{"compound": "Sn7Si9", "space_group": "Cm", "system": "neutral Si vacancy (site 4 of 9), 48-atom cell", "method": "LDA", "remark": "doubtful: a label or description may not fit the structure that was computed", "total magnetization of the cell [μB]": 0.000, "largest single-site spin moment (m_max) [μB]": 0.000}
{"compound": "In7GaSe8", "system": "neutral In vacancy (site 3 of 3) in a sheet, 32-atom cell", "method": "PBEsol", "remark": "doubtful", "total magnetization of the cell [μB]": 0.333, "largest single-site spin moment (m_max) [μB]": 0.043}